First-principles data

When Ba2RuRhGe2 (P-4m2) (+1% uniaxial strain along [100]) is calculated with GGA-PBEsol, the calculated bandgap is 0.00 eV.

When BaMg2O3 (Immm) (at 8 GPa) is calculated with GGA-PBEsol, the calculated bandgap is 3.08 eV.

When TaTi2ZrN4 (R3m) is calculated with r²SCAN, the calculated bandgap is 0.00 eV.

When BeLiP (P4/nmm) is calculated with HSE06@PBE, the calculated bandgap is 1.83 eV.

When Ga2InScN4 (P3m1) is calculated with GGA-PBEsol, the calculated bandgap is 1.12 eV.

When GaB2N2P (I-4m2) (-1.5% biaxial strain parallel to (110), zero out-of-plane strain) is calculated with SCAN, the calculated bandgap is 1.08 eV.

We ran GGA-PBEsol on Nb2Zr3TiN6 (P-6m2) and found that its calculated bandgap is 0.00 eV.

We ran HSE on AuNi4 (C2/m) (remark: doubtful: the cell isn't fully relaxed) and found that its calculated bandgap is 0.00 eV.